Task: estimate the r2SCAN+rVV10 result for polar orthorhombic HfO2 (space group Pca2₁) (lattice-matched to the polar phase's (101) plane under +2% biaxial strain, in its own preferred orientation by energy).
Answer: ECN(Hf) 6.7, mean interatomic distance from Hf to its bonded neighbors 2.143 Å, ECN(O) 3.4 and mean interatomic distance from O to its bonded neighbors 2.143 Å

Task: estimate the r2SCAN+rVV10 result for tetragonal P42/nmc Hf0.5Zr0.5O2 (Hf16Zr16O64 SQS supercell, one configuration, matched to the polar phase's (001) plane at -2% biaxial strain, own lowest-energy orientation).
Answer: ECN(Hf) 6.5, mean interatomic distance from Hf to its bonded neighbors 2.134 Å, ECN(Zr) 6.6, mean interatomic distance from Zr to its bonded neighbors 2.147 Å, ECN(O) 3.3 and mean interatomic distance from O to its bonded neighbors 2.141 Å

Task: estimate the r2SCAN+rVV10 result for polar o-phase (Pca21) HfO2 containing uncompensated O vacancies at a site concentration of 3.12% ((001)-oriented film, 0% biaxial strain, Hf32O62 supercell).
Answer: ECN(Hf) 6.6, mean interatomic distance from Hf to its bonded neighbors 2.129 Å, ECN(O) 3.4 and mean interatomic distance from O to its bonded neighbors 2.127 Å